{"compound": "CaLaNi", "space_group": "Cmcm", "method": "SevenNet-l3i5 (machine-learned potential)", "shear modulus (Hill average) [GPa]": 9.49, "Young's modulus (Hill average) [GPa]": 26.07, "Poisson's ratio (Hill average)": 0.374, "longitudinal speed of sound in a polycrystal [km/s]": 3.228, "transverse speed of sound in a polycrystal [km/s]": 1.448, "elastic Debye temperature [K]": 158.1}
{"compound": "Ba₂YSbO₆", "space_group": "R-3", "method": "GAM", "shear modulus (Hill average) [GPa]": 76.82, "Young's modulus (Hill average) [GPa]": 191.3, "elastic constant C11 [GPa]": 226.0, "elastic constant C12 [GPa]": 73.27, "elastic constant C13 [GPa]": 76.12}
{"compound": "Sn3Si4C3", "space_group": "Cm", "method": "MACE-MPA-0 (machine-learned potential)", "shear modulus (Hill average) [GPa]": 38.83, "Young's modulus (Hill average) [GPa]": 102.5, "Poisson's ratio (Hill average)": 0.319, "longitudinal speed of sound in a polycrystal [km/s]": 5.415, "transverse speed of sound in a polycrystal [km/s]": 2.790, "elastic Debye temperature [K]": 363.2}
{"compound": "TiWMoSi₆", "space_group": "Fmm2", "method": "PET-MAD-S 1.6 (machine-learned potential)", "shear modulus (Hill average) [GPa]": 151.4, "Young's modulus (Hill average) [GPa]": 352.2, "Poisson's ratio (Hill average)": 0.163, "longitudinal speed of sound in a polycrystal [km/s]": 7.425, "transverse speed of sound in a polycrystal [km/s]": 4.712, "elastic Debye temperature [K]": 649.2}